NbPt6Sn in P4/mmm / r2SCAN / N(EF) with SOC 0.64 per eV per atom
tetragonal Ba₂Pt₄AgBi₃ in P-4m2 / r2SCAN+rVV10 / N(EF) with SOC 0.46 per eV per atom
monoclinic TiFe₂Pt₈ in C2/m / r2SCAN / N(EF) with SOC 0.73 per eV per atom / SOC-corrected cohesive energy 5.46 eV atom⁻¹
tetragonal La₂RuIr₃Ge₄ in P-4m2 / r2SCAN / N(EF) with SOC 0.44 per eV per atom
tetragonal Ca₂IrGa₁₂ in P4/mmm / r2SCAN / N(EF) with SOC 0.29 per eV per atom
rhombohedral Hf₄Zr in R-3m / r2SCAN / N(EF) with SOC 1.42 per eV per atom / SOC-corrected cohesive energy 5.85 eV atom⁻¹
Ca8Cu2Au in Cm / r2SCAN / N(EF) with SOC 0.81 per eV per atom
tetragonal YHfCu₄ in P4/mmm / r2SCAN / N(EF) with SOC 0.36 per eV per atom / SOC-corrected cohesive energy 4.41 eV atom⁻¹
HfGa2Ge in I4/mmm / r2SCAN / N(EF) with SOC 0.58 per eV per atom
cubic BaAuAl in P2₁3 / r2SCAN / N(EF) with SOC 0.23 per eV per atom
CaPdPtGa2 in I-4m2 / r2SCAN / N(EF) with SOC 0.46 per eV per atom
monoclinic LiPb₂OsO₆ in P2₁/c / r2SCAN / N(EF) with SOC 0.30 per eV per atom
orthorhombic FrCm₂Cl₈ in Cmmm / r2SCAN+rVV10 / N(EF) with SOC 0.04 per eV per atom
tetragonal Sr₂MnRh₄Sn₃ in P-4m2 / r2SCAN / N(EF) with SOC 0.43 per eV per atom
cubic ZrCoPtIn in F-43m / r2SCAN / N(EF) with SOC 0.26 per eV per atom
trigonal BaCaAu₂P₂ in P-3m1 / r2SCAN / N(EF) with SOC 0.07 per eV per atom